Computed values

ωB97M-V/SMD//B3LYP-D4 gives the aqueous cleavage of the Si-B bond of SiF3-BH3⁻ (a cluster model of boron-doped silicon) by HF (3 further explicit waters, etchant at 1 mol/L, associative path) (remark: this method missed its lab check) a ΔE_elec of the product complex vs. separated reactants of -98.8 kJ/mol.